Simulation summary

| Compound | Space group | System | measured | Method | Remark | Result |
|---|---|---|---|---|---|---|
| SmBi2O4Cl | P4/mmm | - | - | r²SCAN | - | density 8.07 g/cm³; energy above competing phases -91 meV/atom |
| AgMgInSe3 | P-4 | - | - | HSE06 | - | computed band gap 1.6 eV |
| Pa15ZrN16 | Im-3m | - | - | r²SCAN | - | density 13.15 g/cm³; energy above competing phases 8 meV/atom; cohesive energy 7.30 eV/atom; states at Fermi level 0.54 per eV per atom |
| BiRhTe | P213 | - | - | r2SCAN+rVV10 | - | shear modulus 61 GPa; Young's modulus 155 GPa |
| 10H-silicon carbide | P3m1 | - | SiC (phase not stated): bulk modulus 224 GPa | r2SCAN+rVV10 | - | bulk modulus 230 GPa |
| VSe5 | P-1 | - | - | r2SCAN+rVV10 | - | density 5.16 g/cm³; energy above competing phases 120 meV/atom; cohesive energy 3.39 eV/atom; states at Fermi level 0.13 per eV per atom |
| Sr5Mo2N7(1 1 1) | P-1 | - | - | r²SCAN | - | ionization energy 1.6 eV |
| ScZr7 | Immm | - | - | r²SCAN | - | volume 24 Å³/atom |
| monoclinic Nb12WO33 | - | Mn_Nb | - | the study of a defect (r2SCAN, along one configuration coordinate) | - | width of the defect's emission band at half its height, at 300 K 0.64 eV; defect's Huang-Rhys factor 13.0 |
| MgZn3Te4 | P-43m | - | - | r2SCAN+rVV10 | - | bulk modulus 48 GPa |
| barium hexathiohypodiphosphate | P2_1/c | - | - | r2SCAN+rVV10 | - | density 3.44 g/cm³; energy above competing phases -64 meV/atom; cohesive energy 4.40 eV/atom |
| cobalt distannide(2 1 1) | I4/mcm | - | - | r²SCAN | - | surface energy 0.8 J/m2 |
| hafnon (hafnium silicate) | - | (1 0 0) face | - | r²SCAN | - | surface energy 1.2 J/m2 |
| ZnTi4N3 | P6_3/mmc | Co_i | - | LDA | - | binding energy of one added Co atom 0.46 eV; volume that one added Co atom takes up 2.2 Å³; change of the cell's net moment with one Co atom added 0.00 μB |
| YTi4N5(0 1 1) | Immm | - | - | r²SCAN | - | work function 3.5 eV |
| Zn16Hf15MoO48 | P1 | - | - | r²SCAN | the magnetic order is undecided | largest atomic moment 1.05 μB; magnetisation 0.02 T; lead of parallel spins over the best other order 0.0 meV per magnetic atom |
| CsPrHgSe3 | Cmcm | - | - | HSE06 | 4f levels left out | computed least direct gap 2.26 eV; computed band gap with spin-orbit coupling 2.14 eV |
| ScRuH3 | Pm-3m | - | - | r2SCAN+rVV10 | - | net moment 0.0 μB/atom |
| CoGa2Al6 | P-62m | interstitial Si | - | r²SCAN | with the framework broken | binding energy of one added Si atom -0.32 eV |
| ScGa2 | Imma | - | - | r²SCAN | - | density 5.77 g/cm³; energy above competing phases -17 meV/atom; cohesive energy 3.86 eV/atom; states at Fermi level 0.51 per eV per atom |
| Ca2MgTeO6 | P21/c | (112) surface | - | r2SCAN+rVV10 | - | surface energy 1.7 J/m2 |
| CaMgGeO4 olivine | - | - | - | derived from HSE06, and from the study of self-trapping (r2SCAN, with the carrier's self-interaction removed), with any spin-orbit correction | - | computed band gap, with any spin-orbit shift, less the depth of the self-trapped hole's level 3.58 eV |
| Ta2NbPt3(1 0 0) | Pmma | - | - | r²SCAN | on the NbPt side of (100), O next to Nb, H to Nb and Pt | barrier to splitting adsorbed H2O in r2SCAN 0.10 eV; transition-state energy for splitting H2O in r2SCAN -0.808 eV |
| NiCu5 | P-3m1 | - | - | r²SCAN | - | mean surface energy of the equilibrium shape 1.717 J/m²; flatness of the equilibrium shape 1.06; elongation of the equilibrium shape 1; sphericity of the equilibrium shape 0.92; formation energy of a 5 nm particle 0.168 eV per atom |